Simulation summary

[r2SCAN+rVV10] AgSn₄Se₈ [R3̄m]: enthalpy of formation = -0.41 eV per atom
[r2SCAN+rVV10 shifted to the HSE06 gap] C20H22N2O10S2Zn [C2/m]: direct absorption onset at α = 1 μm⁻¹ = 3.76 eV, calculated absorption onset relative to the band gap = 0.13 eV, direct absorption onset at α = 10 μm⁻¹ = 3.96 eV, absorption coefficient at 589 nm from direct transitions = 0.00 per μm, η_max of an ideal 0.5 μm thick solar cell (direct transitions only) = 0.3 %
[DFT (r2SCAN)] Tl₂ThF₆ [P6̄2m]: Th–F nearest-neighbor distance = 2.29 Å, Tl–F nearest-neighbor distance = 2.76 Å
[DFT (r2SCAN)] Nb₂PdSi₂ [C2/m]: NN Si–Si separation = 2.33 Å, Pd–Si nearest-neighbor distance = 2.35 Å, Nb–Si nearest-neighbor distance = 2.62 Å
[DFT (r2SCAN)] BaLaMgRuO₆ [I4̄]: magnetic moment per atom = 0.00 Bohr magnetons per atom
[DFT (r2SCAN)] Mg₂Pd₈Si [Immm]: volume-normalised absorption cross-section of a small spherical particle in water over 400–700 nm = 20 μm²/μm³, volume-normalised absorption cross-section of a small spherical particle in water over 700–1350 nm = 4.9 μm²/μm³
[DFT (r2SCAN)] MnRuIrSi [F4̄3m]: Mn 3d partial density of states at the Fermi level per eV per Mn atom = 0.40, Ru 4d partial density of states at the Fermi level per eV per Ru atom = 0.53, Ir 5d partial density of states at the Fermi level per eV per Ir atom = 0.31, Si 3p partial density of states at the Fermi level per eV per Si atom = 0.086
[DFT (r2SCAN)] VFe₆Si [P4/mmm]: ⟨ε2^inter⟩ (800–2500 nm) = 44
[DFT (r2SCAN)] BaGa₂Ge₂ [Cmcm]: mean Bader basin volume V_Bader of Ba = 27.6 Å3, mean Bader basin volume V_Bader of Ga = 21.9 Å3, mean Bader basin volume V_Bader of Ge = 24.7 Å3
[GW (G0W0@r2SCAN)] AgReO4 [I41/a]: calculated minimum direct band gap = 4.28 eV, spectral weight of the quasiparticle peak at the VBM = 0.74, quasiparticle weight at the conduction band minimum = 0.79, calculated E_gap with SO coupling = 4.06 eV, calculated direct band gap with SOC = 4.19 eV
[r2SCAN+U+rVV10] Rb₂NaCuBr₅ [Cmc2₁]: per-atom electron population of the occupied Rb(4p) states = 6.0, occupied Rb 4p band center relative to the valence band maximum = -8.99 eV, per-atom electron population of the occupied Cu(3d) states = 9.5, occupied Cu 3d band center relative to the valence band maximum = -3.57 eV, per-atom electron population of the occupied Br(4p) states = 5.6, occupied Br 4p band center relative to the valence band maximum = -1.19 eV
[DFT (r2SCAN)] Fe₂PtCu [Pmmn]: mean Bader basin volume V_Bader of Fe = 10.7 Å3, mean Bader basin volume V_Bader of Pt = 18.7 Å3, mean Bader basin volume V_Bader of Cu = 11.3 Å3
[r2SCAN+rVV10 shifted to the HSE06 gap] Ru(HF₂)F₃ [C2/c]: refractive index n (λ → ∞) = 1.72, high-frequency dielectric constant = 2.94, index of refraction at 589 nm = 1.76, long-wavelength birefringence = 0.230, birefringence at a wavelength of 589 nm = 0.269, Abbe number (νd) = 20
[DFT (r2SCAN)] Ba₂Rh₄Sn₃Bi [P4̄m2]: saturation magnetic polarisation Js = 0.016 T, spin polarization P at the Fermi energy = 16 %
[DFT (r2SCAN)] Y₃Ir₂ [R3̄c]: plasma energy = 2.87 eV, rms electron group velocity at EF = 4.06 ×10⁵ m/s, figure of merit ρ0λ = 25.5 ×10⁻¹⁶ Ω m², smallest principal plasma frequency = 2.83 eV, maximum Drude plasma frequency = 2.97 eV, ρ × λ (best axis) = 24.2 ×10⁻¹⁶ Ω m²
[DFT (r2SCAN)] La₃NbO₇ [Cmcm]: energy offset between the first and second valence bands = 0.03 eV
[r2SCAN+U+rVV10] RbNiIrCl₆ [P312]: magnetic moment per atom = 0.22 Bohr magnetons per atom
[DFT (r2SCAN)] Hf4Zn2CN [P-3m1]: per-atom electron population of the occupied N(2p) states = 4.1, DOS-weighted average of E − EF over occupied N 2p states = -5.65 eV
[DFT (r2SCAN)] Ag3Zn2Al [P4/mmm]: shear modulus = 29.8 GPa, Young's modulus = 82.0 GPa, Poisson's ratio ν = 0.38, mass per unit volume = 8.51 g/cm3, hydrostatic bulk modulus = 110 GPa, AU = 8.9
[DFT (r2SCAN)] Rh₅AgGa₄ [P4/mmm]: mean net atomic charge of Rh from Bader analysis = -0.56 e, mean net atomic charge of Ag from Bader analysis = 0.04 e, mean net atomic charge of Ga from Bader analysis = 0.69 e
[r2SCAN+rVV10] KZnUTe₃ [P2₁/m]: absolute value of eQV_zz/h at the zinc nucleus = 5.19 MHz, maximum zinc nuclear quadrupole resonance (NQR) frequency = 1.56 MHz
[r2SCAN+U shifted to the HSE06 gap] corundum-type Co₂O₃: ordinary refractive index at 589 nm = 2.78, index of refraction along c at a wavelength of 589 nm = 2.87
[r2SCAN+rVV10] Rb₅CeO₄ [Cmmm]: volume-normalised absorption cross-section of a small spherical particle in water over 400–700 nm = 3.2 μm²/μm³, volume-normalised absorption cross-section of a small spherical particle in water over 700–1350 nm = 11 μm²/μm³
[DFT (r2SCAN)] Rb₂IrH₇ [C2/c]: mass per unit volume = 4.06 g/cm3